formula, symmetry, case, theory, remark, result
polar orthorhombic (Pca21) ZrO2 with Si on 3.12% of the cation sites and Ce on 3.12% of the cation sites, -, "stress-free, one quasi-random Zr30SiCeO64 cell, single domain, axis 1 the long one and 3 along the polarization as counted from fluorite", r²SCAN+rVV10, "not checked against measurements; uncertain, as one strain is very soft", piezoelectric charge coefficient (d33) -3.3 pm/V; piezoelectric charge coefficient (d31) -5.2 pm/V; piezoelectric charge coefficient (d32) -5.5 pm/V; piezoelectric charge coefficient (d15) -2.3 pm/V; piezoelectric charge coefficient (d24) 43.3 pm/V
tungsten, "Im-3m, No. 229", "ordered alloy formed by replacing 1 out of every 16 W atoms with P, neutral W15P supercell, space group Pm-3m", DFT (PBEsol), -, mean a-axis lattice parameter in terms of the host cell 3.137 Å
pristine (110) surface of rutile TiO2, -, "ordered monolayer of the carboxylic acid C12H24O3 (R-COOH → RCOO* + H*, R = 11-hydroxyundecyl, H* on a surface anion), molecules packed at 3.49 per nm², 2 to a cell", rev-vdW-DF2, this kind of calculation missed its lab check; sensitive to the slab's thickness; such tilts were far too large, mean θ_tilt (tail axis to surface normal) 51 deg
"initially bare Cu2O(111), after replacing 0.8 O per nm² by 2 Cl each", -, 1.24 nm² cell, r²SCAN+rVV10, "a rebuilt layer, which a real surface needn't reach; its electronic state is in doubt", "q_Cl from Bader charge analysis, averaged over added Cl with 2 Cu in the first coordination shell -0.53 e; mean bonded Cl-Cu interatomic distance, added Cl attached to 2 Cu 2.190 Å"
tausonite (strontium titanate), -, Au incorporated on the Sr sublattice (Au(Sr)), DD-RSH-CAM, "spin-orbit coupling matters here, and is left out; less sure for a partly filled d or f shell; this method missed its lab check", (+1/−1) defect level above the top of the valence band 2.09 eV; (+1/−1) defect level below the bottom of the conduction band 2.17 eV
wurtzite gallium nitride, "P63mc, No. 186", "S–vacancy defect pair (S(N)–V(N)), net spin moment: 1 μB for charge +1, 0 μB for charge 0", r2SCAN meta-GGA, such energies were too low in their lab check, "vertical photoionization energy for electron emission from charge state 0 1.08 eV; Eem for hole capture at q = 0 (vertical, if radiative) 1.29 eV"
hydroxylated (101) face of α-cristobalite SiO2 with 4.9 OH nm⁻² present as single silanols, -, "band of the Si-O stretch of O bonded to Ga and Si (mixed with the Ga-O stretch of O bonded to Ga and Si; one mode per cell) at the reacting site after the step Ga-O-H* + HfCl4 → Ga-O-HfCl3* + HCl (earlier: GaMe3 binds at O-H and loses Me as CH4, then H2O replaces the grafted group's Me with OH, releasing CH4 (twice)), 1.6 nm² surface cell", r²SCAN+rVV10, such values missed their lab check in r2SCAN+rVV10; the product may have lower forms, wave number (harmonic) 1087 1/cm; harmonic wavenumber ν̃ of the deuterated analogue (D instead of H) 1084 1/cm
"amorphous Si2N2O surface with 1.7 NH2/nm², 3.4 OH/nm² and 3.4 NH/nm²", -, "etch step (*N)(*O)2Si(OH) + H2O(g) → (*O)2Si(OH)2 + *NH (H2O breaking the Si-N back bond, with a neighbouring group of the surface as the proton's relay), at the silicon atom originally bound to oxygen at 1.62, 1.63 and 1.63 Å and to nitrogen at 1.71 Å, with the 1.71 Å bond being cleaved, 1.18 nm² slab model", r²SCAN+rVV10, "one patch of a glass that a learned potential made; one site of one small amorphous model; the surface is metastable, as it has a lower form", zero-point contribution to the activation barrier measured from the adsorbed reactant -0.05 eV; ZPE correction to the transition-state energy relative to the separated reactants 0.09 eV; zero-point energy correction to the adsorption energy prior to reaction 0.14 eV
reaction Ru(CH2CHCHCH2)(PhEt)* → Ru(PhEt)* + CH2CHCHCH2* on Ru(10-15) precovered with 5.9 O per nm², -, "1.69 nm² cell, PhEt: ethylbenzene", optB88-vdW//rev-vdW-DF2, "the same calculation in rev-vdW-DF2 missed its lab check on clean surfaces' barriers; the layer rearranges into a higher form than its reference, and a lower one may exist; the search may have missed a lower arrangement of the layer", "activation energy (Ea) relative to the adsorbed reactant state 0.03 eV; apparent activation barrier, referenced to the gas-phase reactant -2.94 eV"
reaction Cu(dmap)2* → Cu(dmap)* + dmap* on Al-terminated θ-CuAl2(001) precovered with 2.7 C2H5 per nm², -, "1.83 nm² cell, dmap: 1-dimethylamino-2-propoxide", harmonic transition-state theory on rev-vdW-DF2, "this method missed its lab check on clean surfaces' barriers; the saddle has no imaginary mode on a rigid slab; the surface itself rearranges; may be too fast, as any rise to the separated fragments isn't counted", "log10 γ (reaction probability per gas-phase collision with the surface, no blocking by the layer, 300 °C) 0.0"
adatom of phosphorus on the (100)-oriented copper surface, -, "phosphorus coverage of 1.7 nm⁻², most stable position", RPBE on rescaled rev-vdW-DF2 geometries, the same calculation in rev-vdW-DF2 missed its lab check on pure metals, reaction energy ΔE of PH3(g) → P(ads) + 3/2 H2(g) (ΔE < 0 exothermic) -0.71 eV
zirconium nitride, "Fm-3m, No. 225", "La diffusion by exchange with a vacancy, substitutional on the Zr site, paired with a Zr vacancy, chemical potentials limited by the elemental phases or spontaneous vacancy formation, competing compounds neglected", optB86b-vdW on r²SCAN geometries, the same calculation in r2SCAN missed its lab check; diffusion in real samples may be far faster, Zr-rich activation energy for diffusion via equilibrium vacancies 7.02 eV; N-rich activation energy for diffusion via equilibrium vacancies 4.20 eV